DFT-HSE06 run on monoclinic Sn2GeCl8 in P21/c, no. 14 (remark: doubtful: it includes the strain energy of another functional's geometry) finished: formation enthalpy = -0.87 eV per atom
DFT-PBEsol run on tetragonal ordered In0.4Ga0.2Al0.4N in I-4m2, no. 119 finished: calculated largest energy gap near the Fermi level = 0.971 eV, calculated ε(lowest unoccupied) − ε(highest occupied) = 0.971 eV
N12 run on tetragonal Ta2VSi2 in P4/mbm, no. 127 finished: density of states N(E) averaged over approximately E_F ± 0.2 eV = 0.709 states/eV per atom
DFT (LDA) run on orthorhombic YTeBr in Pmmn, no. 59, nanosheet, number of layers: 1 (remark: doubtful: it includes the strain energy of another functional's geometry) finished: formation enthalpy = -1.71 eV per atom
DFT (LDA) run on tetragonal TiZn(101) in P4/mmm, no. 123, 9.0 Å thick finished: E_vac − E_F = 4.56 eV
r2SCAN+D3(BJ) run on monoclinic AsS2 in C2, no. 5, nanosheet, 2-layer finished: reciprocal of the direction-averaged inverse hole effective mass = 0.488 m0
TASK run on Fr2NaTlF6 in Fm-3m, O substituting for F, 16.7% O finished: total spin magnetic moment of the cell = 0.999 Bohr magnetons, maximum local spin moment = 0.852 Bohr magnetons
HISS run on orthorhombic Rh2InP(100) in Pmmn, no. 59, 7.1 Å thick finished: calculated energy band gap = 0.00 eV